{"formula": "monoclinic Ca3Ge2P4", "sg": "P21/c", "xc": "r²SCAN+rVV10", "static dielectric constant": 16}